{"compound": "scandium zirconium magnesium nitride (ScZr₂MgN)", "space_group": "P4/mmm", "system": "biaxial ε_∥ = +1.6%, (001) plane", "method": "r2SCAN", "remark": "without LO-TO splitting", "highest optical phonon frequency at Γ [cm⁻¹]": 529}
{"compound": "CaLa2SiN", "space_group": "P4/mmm", "method": "PBEsol", "remark": "without LO-TO splitting", "highest optical phonon frequency at Γ [cm⁻¹]": 355}